cubic dirubidium telluride was studied in HSE06, where its calculated band gap E_g equals 2.7 eV. Experimentally, Rb2Te (phase not stated) has a band gap of 3.3 eV.